tetragonal YZn₂Si₂ (I4/mmm) / r2SCAN / plasma frequency 5.85 eV / root-mean-square Fermi velocity 8.66 ×10⁵ m/s / ρ0λ product 12.9 ×10⁻¹⁶ Ω m² / ħω_p,min 4.89 eV / maximum plasma frequency 7.41 eV / ρ0λ along the best axis 8.18 ×10⁻¹⁶ Ω m²
monoclinic Mg₂GaAl (C2/m) / r2SCAN / plasma frequency 8.21 eV / root-mean-square Fermi velocity 11.6 ×10⁵ m/s / ρ0λ product 8.93 ×10⁻¹⁶ Ω m² / ħω_p,min 7.63 eV / maximum plasma frequency 8.49 eV / ρ0λ along the best axis 8.44 ×10⁻¹⁶ Ω m²
monoclinic La₃Ga₂Si₂ (C2/m) / r2SCAN / plasma frequency 2.29 eV / root-mean-square Fermi velocity 3.35 ×10⁵ m/s / ρ0λ product 35.1 ×10⁻¹⁶ Ω m² / ħω_p,min 2.01 eV / maximum plasma frequency 2.49 eV / ρ0λ along the best axis 30.7 ×10⁻¹⁶ Ω m²
SrRh (P63/mmc) / r2SCAN / plasma frequency 4.90 eV / root-mean-square Fermi velocity 8.54 ×10⁵ m/s / ρ0λ product 18.3 ×10⁻¹⁶ Ω m² / ħω_p,min 1.58 eV / maximum plasma frequency 8.20 eV / ρ0λ along the best axis 6.71 ×10⁻¹⁶ Ω m²
monoclinic As₂TeSe₆ (C2/m) / r2SCAN+rVV10 / plasma frequency 3.71 eV / root-mean-square Fermi velocity 5.52 ×10⁵ m/s / ρ0λ product 20.3 ×10⁻¹⁶ Ω m² / ħω_p,min 3.13 eV / maximum plasma frequency 3.99 eV / ρ0λ along the best axis 18.0 ×10⁻¹⁶ Ω m²
monoclinic La₂W₂C₃ (P2₁/c) / r2SCAN / plasma frequency 2.03 eV / root-mean-square Fermi velocity 2.57 ×10⁵ m/s / ρ0λ product 32.6 ×10⁻¹⁶ Ω m² / ħω_p,min 1.65 eV / maximum plasma frequency 2.61 eV / ρ0λ along the best axis 20.4 ×10⁻¹⁶ Ω m²
tetragonal CrMn₄Co₃ (P4/mmm) / r2SCAN / plasma frequency 2.68 eV / root-mean-square Fermi velocity 2.47 ×10⁵ m/s / ρ0λ product 20.1 ×10⁻¹⁶ Ω m² / ħω_p,min 2.38 eV / maximum plasma frequency 2.82 eV / ρ0λ along the best axis 17.7 ×10⁻¹⁶ Ω m²
orthorhombic Y₃Sc (Cmcm) / r2SCAN / plasma frequency 2.57 eV / root-mean-square Fermi velocity 3.02 ×10⁵ m/s / ρ0λ product 24.0 ×10⁻¹⁶ Ω m² / ħω_p,min 2.07 eV / maximum plasma frequency 3.33 eV / ρ0λ along the best axis 15.0 ×10⁻¹⁶ Ω m²
orthorhombic Cu₃Ag (Pmma) / r2SCAN / plasma frequency 8.50 eV / root-mean-square Fermi velocity 11.4 ×10⁵ m/s / ρ0λ product 7.90 ×10⁻¹⁶ Ω m² / ħω_p,min 8.28 eV / maximum plasma frequency 8.71 eV / ρ0λ along the best axis 7.63 ×10⁻¹⁶ Ω m²
LaGaSn (Cc) / r2SCAN / plasma frequency 0.94 eV / root-mean-square Fermi velocity 3.91 ×10⁵ m/s / ρ0λ product 236 ×10⁻¹⁶ Ω m² / ħω_p,min 0.89 eV / maximum plasma frequency 1.02 eV / ρ0λ along the best axis 226 ×10⁻¹⁶ Ω m²
CaScAl2 (P4/mmm) / r2SCAN / plasma frequency 4.22 eV / root-mean-square Fermi velocity 5.61 ×10⁵ m/s / ρ0λ product 16.2 ×10⁻¹⁶ Ω m² / ħω_p,min 3.97 eV / maximum plasma frequency 4.34 eV / ρ0λ along the best axis 15.7 ×10⁻¹⁶ Ω m²
hexagonal Zr₄InC₂Se (P6̄m2) / r2SCAN / plasma frequency 3.01 eV / root-mean-square Fermi velocity 5.63 ×10⁵ m/s / ρ0λ product 30.9 ×10⁻¹⁶ Ω m² / ħω_p,min 1.93 eV / maximum plasma frequency 3.42 eV / ρ0λ along the best axis 24.0 ×10⁻¹⁶ Ω m²